{"compound": "*CHC → *C2 + *H over Ru(10-15)", "method": "harmonic transition-state theory on r2SCAN+rVV10//rev-vdW-DF2", "remark": "the same calculation in rev-vdW-DF2 missed its lab check on barriers", "log10 k_fwd (s⁻¹) at 200 °C": 7.0, "log10 k_fwd (s⁻¹) at 300 °C": 8.1, "log10 k_fwd (s⁻¹) at 400 °C": 8.9, "base-10 logarithm of the per-site reverse rate constant in s⁻¹ at 300 °C and unit coverages": 6.0}
{"compound": "single W adatom on a free-standing pristine 1H-WSe2 monolayer", "method": "rev-vdW-DF2 on r2SCAN+rVV10 geometries", "remark": "not checked against measurements; assumes that the spin changes freely; a lower state that displaces an atom of the sheet isn't counted", "permeation barrier across the sheet, referenced to the lowest-energy site [eV]": 1.76}
{"compound": "zinc blende AlN doped with 16.7% Nd on the cation sites", "system": "zero stress, one Al40Nd8N48 special quasirandom structure (SQS)", "method": "r2SCAN+rVV10", "remark": "the same calculation in HSE06 missed its lab check; 4f levels left out", "computed E_gap (counting any defect levels) [eV]": 3.13}
{"compound": "single-silanol-terminated (101) surface of α-cristobalite SiO2 with a hydroxyl density of 4.9 nm⁻²", "system": "etch step (*O)3Si(CF3) + HF(g) → (*O)2SiF(CF3) + *OH (HF breaking the Si-O back bond), 1.63 nm² supercell", "method": "r2SCAN+rVV10", "remark": "charges from the smooth valence density", "transition-state Bader charge summed over all atoms of the incoming gas [e]": -0.10, "total Bader charge of the gas-derived atoms in the adsorbed product state [e]": -0.16}
{"compound": "pristine W(110)", "system": "reaction Mo(NtBu)2(NMe2)2 → Mo(NtBu)(NMe2)2* + NtBu* (Mo(NtBu)2(NMe2)2 = bis(tert-butylimido)bis(dimethylamido)molybdenum), 1.48 nm² surface unit cell", "method": "r2SCAN+rVV10", "remark": "not checked against measurements; other bonds change too", "reaction energy from the separated reactants to the adsorbed products [eV]": -6.84}
{"compound": "aqueous cleavage of the Si-O bond of SiF3-OB(OH)3⁻ (a cluster model of borosilicate glass) by water", "system": "in neat water with 3 additional explicit waters, associative route", "method": "LC-ωPBE-D3(BJ)/SMD//B3LYP-D4", "remark": "this method missed its lab check; the change with temperature is unreliable; rough, as its top isn't a saddle", "log10 of the Eyring rate constant per bond (s⁻¹) in pure water at 80 °C": 6.9, "log10 of the Eyring rate constant per bond (s⁻¹) in pure water at 160 °C": 6.3}
{"compound": "a-InGaZnO4 functionalized with OH at 6.9 groups/nm²", "system": "surface In atom (bonded to 4 O, and to 2 F of the adsorbate; 1.3 Å below the adsorbate-free surface's top heavy atom) beside intact adsorbed MoF6, surface concentration Γ = 0.86 nm⁻²", "method": "HSE06 ΔSCF on r2SCAN+rVV10 geometries", "remark": "its lab check passed, but had no case like this; one small patch, and a learned potential made the glass; the surface is metastable, as it has a lower form; its calibration, in a metal, may not carry over; at best metastable, as a reacted form is lower; a bond of the surface opens", "In 3d5/2 BE (vs. E_vac of the adsorbate-free surface, one-point calibration to experiment) [eV]": 449.84}
{"compound": "pair of neutral He and Pt atoms in vacuum", "system": "lowest state found, positive when the dipole vector (− to +) points toward Pt", "method": "scalar-relativistic r2SCAN", "electric dipole moment at an internuclear distance of 0.35 Å [D]": 0.87, "electric dipole moment at an internuclear distance of 0.4 Å [D]": 1.00, "electric dipole moment at an internuclear distance of 0.45 Å [D]": 1.10, "electric dipole moment at an internuclear distance of 0.5 Å [D]": 1.18, "electric dipole moment at an internuclear distance of 0.6 Å [D]": 1.27, "electric dipole moment at an internuclear distance of 0.7 Å [D]": 1.26}
{"compound": "WAl4", "space_group": "Cm", "system": "r2SCAN-optimized geometry with lattice parameters c < a < b", "method": "PBEsol + Boltzmann transport with a constant mean free path", "remark": "the same calculation in r2SCAN missed its lab check; the mean Hall coefficient's sign depends on the scattering that is assumed; so anisotropic that a polycrystal's value can lie far from the mean", "ordinary ⟨R_H⟩ (295 K, B → 0, orientation average) [×10⁻¹⁰ m³/C]": 4.82}
{"compound": "the gas-phase ion-pair formation e⁻ + Te(OH)(OiPr) → Te(OH)⁻ + OiPr⁺ (rearranged) + e⁻", "method": "B2GP-PLYP-D3(BJ)//ωB97X-D3(BJ)", "remark": "not checked against measurements", "thermochemical reaction threshold ΔE(0 K) [eV]": 6.34}
{"compound": "wurtzite GaN with 33.3% Gd on the cation sublattice", "system": "(0001) film, ε_xx = ε_yy = +1%, single SQS cell (Ga32Gd16N48)", "method": "HSE06 on r2SCAN+rVV10 geometries", "remark": "this method missed its lab check; 4f levels left out", "computed E_gap (counting any defect levels) [eV]": 2.84}
{"compound": "(0001) surface of fluorinated α-Al2O3, 15.3 F atoms/nm²", "system": "ligand transfer F* + SiHCl(CH3)2 → Cl* + SiHF(CH3)2, which hands Cl to a top Al atom (originally bonded to 3 O and 3 F), surface unit cell of 1.37 nm²", "method": "r2SCAN+rVV10", "remark": "a surface atom is also pulled from its site; the product has a lower form", "new Cl–Al bond length in the product [Å]": 2.05}
{"compound": "one Fe atom on a free-standing trigonal-prismatic (1H) MoS2 monolayer missing two adjacent S atoms from its upper face", "system": "at the top of the penetration barrier", "method": "r2SCAN+rVV10", "vertical displacement from the sheet midplane, upward positive [Å]": 0.20, "Fe Bader charge [e]": 0.37, "Hirshfeld moment on Fe [μB]": 1.06, "net magnetic moment (spin) [μB]": 0, "shortest iron–sulfur distance [Å]": 2.25, "shortest iron–molybdenum distance [Å]": 2.27}
{"compound": "Si(NH2)2F-NHSiH3 + N(CH3)4⁺/OH⁻ reaction in water (Si–N cleavage, silicon nitride cluster model)", "system": "reactants plus 3 explicit H2O, preformed etchant complex conc. 1 M, associative mechanism", "method": "PBE0-D3(BJ)/SMD//B3LYP-D4", "remark": "this method missed its lab check; probably overstates the barrier, as another protonated group would leave first; ωB97M-V's Si-N barriers are far below those from measured etch rates", "ΔG‡ at 25 °C (maximum rise in G from the reactants or any prior on- or off-path minimum) [kJ mol⁻¹]": 49.0, "decadic logarithm of the Eyring–Polanyi rate per bond in s⁻¹ at 25 °C with the pre-formed etchant complex at 1 mol dm⁻³": 4.2}
{"compound": "*Al(CH3)3F → *Al(CH3)3 + *F over Mo(321)", "method": "harmonic transition-state theory on RPBE//rev-vdW-DF2", "remark": "only an estimate, as no saddle converged", "base-10 logarithm of the per-site reverse rate constant in s⁻¹ at 300 °C and unit coverages": 2.4}
{"compound": "5-layer stack of WSe2 in AbA CaC AbA BaB AbA stacking", "system": "bottom-up stacking notation, uppercase anions", "method": "rev-vdW-DF2", "remark": "not checked against measurements", "change in average atomic-site electrostatic potential from layer 1 to layer 2 (numbered from the bottom up) [mV]": 60.7, "change in average atomic-site electrostatic potential from layer 2 to layer 3 (numbered from the bottom up) [mV]": -51.1, "change in average atomic-site electrostatic potential from layer 3 to layer 4 (numbered from the bottom up) [mV]": -1.1, "change in average atomic-site electrostatic potential from layer 4 to layer 5 (numbered from the bottom up) [mV]": -9.7}
{"compound": "adsorbate-free Si(001)-(2×1)", "system": "reaction PH3(g) → PH2* + H* (dissociative adsorption) at the two atoms of one dimer (bare Si and bare Si), surface cell area 2.36 nm²", "method": "transition-state theory on rev-vdW-DF2//r2SCAN+rVV10", "remark": "r2SCAN+rVV10 missed its lab check on barriers", "decadic logarithm of the rate per available site in 1/s, from the gas phase over the barrier, at 1 Torr and 600 °C": 4.6, "decadic logarithm of the rate per available site in 1/s, from the gas phase over the barrier, at 1 Torr and 800 °C": 4.3, "decadic logarithm of the rate per available site in 1/s, from the gas phase over the barrier, at 1 Torr and 1000 °C": 4.0, "log10(k/s⁻¹) from the adsorbed state at 400 °C": 7.9, "log10(k/s⁻¹) from the adsorbed state at 600 °C": 9.0, "log10(k/s⁻¹) from the adsorbed state at 800 °C": 9.6}
{"compound": "wurtzite GaN:Ti with 18.8% cation-site substitution and 6.25% of cation sites vacant for charge compensation", "system": "zero stress, one Ga36Ti9N48 SQS supercell, best unconstrained minimum-energy path found for switching 48 f.u.", "method": "HSE06 on r2SCAN+rVV10 geometries", "remark": "not checked against measurements", "ΔE_sw (switching barrier) [meV per formula unit]": 90.8}
{"compound": "NH2⁻ + BCl(NH2) fragmentation channel in DEA to gaseous BCl(NH2)2", "method": "PBE0-D3(BJ)//ωB97X-D3(BJ)", "remark": "not checked against measurements", "thermochemical reaction threshold ΔE(0 K) [eV]": 4.82}
{"compound": "reaction Al(N(CH3)2)(C2H5)2* → Al(N(CH3)2)(C2H5)* + C2H5* on Al-terminated Al3Ta(110)", "method": "optB88-vdW//rev-vdW-DF2", "remark": "the same calculation in rev-vdW-DF2 missed its lab check; no saddle was found on the path", "E_a along the proposed path (from the adsorbed reactant) [eV]": 0.15, "E_max of the proposed path vs. gas-phase reactant [eV]": -1.95}
{"compound": "polar orthorhombic (Pca21) ZrO2 with Al on 6.25% of the cation sites and Ta on 6.25% of the cation sites", "system": "stress-free, one Zr28Al2Ta2O64 SQS, homogeneous ferroelectric reversal along the tetragonal-mediated path", "method": "r2SCAN+rVV10", "mean anion travel with respect to the cation sublattice [Å]": 0.504, "effective charge per anion over the polarization reversal path [e]": -1.97}
{"compound": "Ti substituting for Al at the Σ3 (111)[1-10] symmetric tilt grain boundary in CsCl-type NiAl", "system": "number of solute atoms per unit GB area = 7.04 nm⁻²", "method": "DFT (r2SCAN)", "min. Ti-Ni interatomic distance, d_min [Å]": 2.40, "min. Ti-Al interatomic distance, d_min [Å]": 2.93, "Bader charge q_B of the Ti impurity [e]": 1.38, "Δδ_n (normal expansion, relative to clean GB) [Å]": 0.04}
{"compound": "reaction Ir(CH2CHCH2)(CO)3(g) + Al(C2H5)3(g) → IrAl(s) + 5/6 CH3CHCH2(g) + 13/4 C2H4(g) + 3 CO(g) + H2(g)", "method": "r2SCAN+rVV10//rev-vdW-DF2", "remark": "this method missed its lab check, putting depositions too far uphill", "electronic energy change of the reaction, ΔE [eV]": 2.54, "thermodynamic driving force as ΔG of reaction at 200 °C, each gas at 1 bar [eV]": -1.88, "thermodynamic driving force as ΔG of reaction at 300 °C, each gas at 1 bar [eV]": -2.69, "thermodynamic driving force as ΔG of reaction at 400 °C, each gas at 1 bar [eV]": -3.49}
{"compound": "amorphous In-Ga-Zn oxide (In:Ga:Zn = 1:2:1)", "system": "metal with the most spin at interstitial H (charge 0; with a neutral H atom or a hole on O)", "method": "DFT (r2SCAN)", "remark": "a learned potential made the glass; the isotropic part lacks core polarization; such forms are almost never the stable ones; some sites aren't minima in HSE06; some sites ionize in HSE06", "isotropic ⁶⁷Zn hyperfine coupling (mean over 7 sites where that is Zn) [MHz]": -27.0, "isotropic ⁶⁷Zn hyperfine coupling (lowest of 7 sites where that is Zn) [MHz]": -51.0, "isotropic ⁶⁷Zn hyperfine coupling (highest of 7 sites where that is Zn) [MHz]": 22.0, "scatter (1σ) of the isotropic ⁶⁷Zn hyperfine coupling (over 7 sites where that is Zn) [MHz]": 25}